Calculated properties

Ca3 Mg4 Sr2 (space group #164); DFT-r2SCAN (remark: metallic, and in good metals electrons carry most of the heat); K/μ 2.28; vl 4.13 km s⁻¹; transverse wave speed cT 2.17 km s⁻¹; Debye sound velocity vD 2.43 km s⁻¹; Debye temperature (ΘD) 220 K; minimum lattice thermal conductivity 0.44 W/mK
alpha-ZrNI (space group #59); r2SCAN+rVV10; K/μ 1.48; vl 3.87 km s⁻¹; transverse wave speed cT 2.31 km s⁻¹; Debye sound velocity vD 2.55 km s⁻¹; Debye temperature (ΘD) 263 K; minimum lattice thermal conductivity 0.56 W/mK
Hf1 Rh2 Ti1 (space group #123); DFT-r2SCAN (remark: metallic, and in good metals electrons carry most of the heat); K/μ 4.48; vl 4.74 km s⁻¹; transverse wave speed cT 1.96 km s⁻¹; Debye sound velocity vD 2.22 km s⁻¹; Debye temperature (ΘD) 263 K; minimum lattice thermal conductivity 0.76 W/mK
Bi1 Cl5 O20 Rb2 (space group #2); DFT-r2SCAN; K/μ 2.14; vl 2.72 km s⁻¹; transverse wave speed cT 1.46 km s⁻¹; Debye sound velocity vD 1.63 km s⁻¹; Debye temperature (ΘD) 195 K; minimum lattice thermal conductivity 0.50 W/mK